DFT results

Task: estimate the LDA + Landauer transport result for Co at the Σ19 (331)[1-10] symmetric tilt grain boundary in fcc Cu (substituting for Cu, 3.59 solute atoms per nm²) (remark: the same calculation in r2SCAN missed its lab check on pure metals' clean boundaries; the solute hardly binds there; the solute's site lies off the boundary plane; what a magnetic solute adds depends strongly on the functional; may not be converged).
Answer: solute-induced increase in specific grain boundary resistance 0.154 fΩ m², specific resistance (resistance × area) 0.400 fΩ m², R̄ 31.7 % and conductance per area from the Landauer formula 0.7914 ×10¹⁵ S/m²

Q: What does PBEsol + SOC + Landauer transport give for Mg at the Σ5 (001) twist grain boundary in fcc Ir (substituting for Ir, 1.35 solute atoms per nm²) (remark: the same calculation in r2SCAN missed its lab check on pure metals' clean boundaries; may not be converged)?
A: The solute-induced increase in specific grain boundary resistance is 0.084 fΩ m², the specific resistance (resistance × area) is 0.696 fΩ m², the R̄ is 57.2 % and the conductance per area from the Landauer formula is 0.8224 ×10¹⁵ S/m².

Q: What does r²SCAN + Landauer transport give for Cl at the Σ3 (111)[1-10] symmetric tilt grain boundary in bcc W (interstitial, 5.75 solute atoms per nm²) (remark: this method missed its lab check on pure metals' clean boundaries; the functionals differ widely on the added resistance; may not be converged)?
A: The solute-induced increase in specific grain boundary resistance is 0.26 fΩ m², the specific resistance (resistance × area) is 1.73 fΩ m², the R̄ is 59.3 % and the conductance per area from the Landauer formula is 0.3437 ×10¹⁵ S/m².